Computed values

According to LAK on r2SCAN geometries, an O atom (bonded to 2 In, 1 Ga and 1 Zn; 2.31 Å from the defect) at an O vacancy (charge +2; the missing O was bonded to 2 In, 1 Ga and 1 Zn; nearest metals Zn at 1.9 Å, Ga at 2.0 Å, In at 2.3 Å, In at 3.1 Å and In at 3.6 Å) in underdense amorphous InGaZnO4 of density 5.24 g/cm³ (remark: such values missed their lab check; a learned potential made the glass; includes a lasting rearrangement of the glass) has a nuclear quadrupole coupling constant C_Q of ¹⁷O of -1.45 MHz.